Computed values

Q: What does HSEsol give for the (11-20) surface plane of Cd2HgS2Te (P3m1) (slab thickness = 4.3 Å)?
A: The ionisation energy is 6.23 eV.

Task: estimate the r²SCAN result for NiPtAs4 (P21/c).
Answer: bulk elastic modulus 136 GPa

Q: What does HSE06 give for a Mg_Cu center in cuprite (Cu2O) (25% Mg substitution) (remark: doubtful)?
A: The net spin magnetization integrated over the cell is 0.037 μ_B and the largest local magnetic moment (spin contribution) is 0.003 μ_B.

Q: What does LDA give for 1T-PtSSe (remark: doubtful)?
A: The density of states within about 0.2 eV of the Fermi energy is 0.172 states/eV per atom.

Q: What does PBE+D3(BJ) give for a nanosheet of HfSnS2Se2 (Pm) (2-layer slab)?
A: The cleaving energy is 0.37 J/m^2.

Q: What does PBE give for the (11-20) surface plane of InGa2SbAs2 (P3m1) (slab thickness = 6.4 Å)?
A: The nearest-neighbor distance averaged over all atoms is 2.554 Å, the height difference between the highest and lowest nuclei in the film is 4.940 Å and the min. internuclear distance is 2.467 Å.

Task: estimate the revPBE result for Co substituting for Pt in half-Heusler TiPtGe (F-43m) (1 in 8) (remark: doubtful: it includes the strain energy of another functional's geometry).
Answer: substitution energy E_sub 1.16 eV

Task: estimate the PBE result for the (100) surface plane of LaNiZnSi (Cmmm) (slab thickness = 10.4 Å).
Answer: density of states within about 0.2 eV of the Fermi energy 0.640 states/eV per atom

When CdTe (zinc blende, F-43m) is measured, the electron affinity is 4.3 eV.
Q: What does PBEsol give for the (10-10) surface plane of hexagonal CdTe (slab thickness = 15.9 Å)?
A: The CBM depth below vacuum is 4.11 eV.

Task: estimate the PET-OMAD-S (machine-learned potential) result for GeSc2Se2Te2 (Imm2).
Answer: atomic volume 25.4 Å³/atom

Q: What does PBEsol give for a (010)-oriented film of TaNb3Ru4 (film thickness ~12 Å, plane indexed on the ordered lattice, Ti replacing the outermost Nb atoms)?
A: The E_vac − E_F is 3.73 eV.

Task: estimate the r²SCAN result for Cu3Au-type HfIr3.
Answer: density of states within about 0.4 eV of the Fermi energy 0.709 states/eV per atom

Q: What does PBE give for the (111) surface plane of Si (hydrogen-terminated film, 18.9 Å thick)?
A: The ionisation energy is 4.73 eV.

Q: What does PBE give for a V_Si^{×} center (next to 2 Ge, 7 Si, 2 Ta and 3 Ti) in TiTa2Ge2Si4 (C2) (supercell size: 27 atoms)?
A: The mean outward relaxation of the nearest neighbours around the defect is -0.026 Å and the max. displacement of host atoms is 0.129 Å.

Q: What does PBEsol give for MgZn3O4 (Pm-3m)?
A: The heat of formation is -1.75 eV/atom.

Q: What does PBE+D3(BJ) give for a sheet of TiPtSe2Te2 (P3m1) (1 layer)?
A: The nearest-neighbor distance averaged over all atoms is 2.613 Å, the separation of the outermost nuclei along the surface normal is 8.599 Å and the lattice parameter a is 3.778 Å.

Task: estimate the vdW-DF result for a nanosheet of BiSbTe3 (R3m) (1 layer thick).
Answer: CBM depth below vacuum 4.16 eV

Task: estimate the PBE result for the (0001) surface plane of Li3Al2 (R-3m) (slab thickness = 14.1 Å).
Answer: nearest-neighbor distance averaged over all atoms 2.700 Å, height difference between the highest and lowest nuclei in the film 12.87 Å and min. internuclear distance 2.677 Å

Q: What does LDA give for an Er_Y center in YB6 (Pm-3m) (25% Er substitution)?
A: The lattice parameter a is 4.043 Å, the average distance from the dopant site to its 24 nearest neighbors is 2.970 Å and the ΔV_atom/V_atom is 0.186 %.

Task: estimate the PBE result for BaSrF4 (R-3m).
Answer: polycrystalline shear modulus in the Voigt-Reuss-Hill approximation 26.10 GPa, Hill Young's modulus E_H 68.21 GPa, c11 90.17 GPa, c12 42.35 GPa and c13 42.40 GPa

Q: What does LDA give for a V_Mg^{×} center in MgAg (R-3m) (supercell of 32 atoms, under silver-rich conditions)?
A: The defect formation enthalpy ΔH_f is 0.77 eV.

Q: What does PET-OMAD-S (machine-learned potential) give for a Se_Pb^{×} center (site 1 of 2) in Pb3Se2Te (Immm) (30 atoms per supercell, pure elements as reference)?
A: The defect formation enthalpy ΔH_f is 1.73 eV.

Task: estimate the RPBE result for FeAlF5 (Immm).
Answer: net magnetic moment μ 0.57 μB/atom

Q: What does PBEsol give for N substituting for C (site 5 of 5) in MoSi4C5 (P3m1) (20% N)?
A: The density of states within about 0.4 eV of the Fermi energy is 0.300 states/eV per atom.